Calculated properties

According to harmonic transition-state theory on r²SCAN+rVV10//rev-vdW-DF2, H2(ads) → 2 H(ads) on Mo(110) covered with 3.6 PF3 nm⁻² (lateral cell area: 1.12 nm²) (remark: the same calculation in rev-vdW-DF2 missed its lab check on clean surfaces' barriers; it may split as it lands) has a log10 of the forward rate constant in s⁻¹ (200 °C) of 13.0, a log10 of the forward rate constant in s⁻¹ (300 °C) of 13.1 and a log10 of the forward rate constant in s⁻¹ (400 °C) of 13.1.
According to harmonic transition-state theory on RPBE//rev-vdW-DF2, the reaction MoF6* → MoF5* + F* on Si-terminated tetragonal MoSi2(112) precovered with 6.5 CH3 per nm² (1.24 nm² cell) (remark: the surface itself rearranges; the layer rearranges into a higher form than its reference, and a lower one may exist; the layer has a lower arrangement that the search missed; the saddle has no imaginary mode on a rigid slab; may include a further rebuilding of the surface; the saddle is mainly another motion than the bond's breaking; may be too fast, as any rise to the separated fragments isn't counted; the reactant is unbound in this method, so this means little) has a log10 of the forward rate constant in s⁻¹ (200 °C) of 6.5, a log10 of the forward rate constant in s⁻¹ (300 °C) of 7.5 and a log10 of the forward rate constant in s⁻¹ (400 °C) of 8.2.